First-principles data

polar Pca2₁ HfO2 with cation-site fractions of 6.25% La and 6.25% Nb, Hf28La2Nb2O64 SQS (one configuration), (001) film, in-plane strain -2% biaxial, single domain, long axis labelled 1, polarization axis labelled 3 with its sense taken from the fluorite parent by r²SCAN+rVV10 (remark: not checked against measurements) => piezoelectric modulus e33 -0.99 C/m2, piezoelectric modulus e31 -1.08 C/m2, piezoelectric modulus e32 -1.42 C/m2, piezoelectric modulus e15 -0.04 C/m2, piezoelectric modulus e24 0.88 C/m2
w-ZnS:Cd with Cd at 25% of cation sites, zero stress, single Zn36Cd12S48 SQS, monodomain state by r²SCAN+rVV10 (remark: not checked against measurements) => piezoelectric modulus e33 0.31 C/m2, piezoelectric modulus e31 -0.21 C/m2, piezoelectric modulus e15 -0.16 C/m2, e31,f -0.32 C/m2
wurtzite GaN with La on 33.3% of the cation sites, (0001) film at +3% biaxial strain, one quasi-random Ga32La16N48 cell, single domain by r²SCAN (remark: not checked against measurements) => piezoelectric modulus e33 1.10 C/m2, piezoelectric modulus e31 -0.57 C/m2, piezoelectric modulus e15 -0.56 C/m2, e31,f -1.12 C/m2
wurtzite AlN co-doped with B (16.7% of cation sites) and Lu (16.7% of cation sites), zero stress, single Al32B8Lu8N48 SQS, monodomain state by r²SCAN+rVV10 (remark: not checked against measurements) => piezoelectric modulus e33 1.63 C/m2, piezoelectric modulus e31 -0.65 C/m2, piezoelectric modulus e15 -0.23 C/m2, e31,f -1.34 C/m2